{"compound": "orthorhombic ordered MnAs0.5P0.5", "space_group": "Pmma, No. 51", "method": "DFT-r2SCAN", "net magnetization [Bohr magnetons per atom]": 1.75}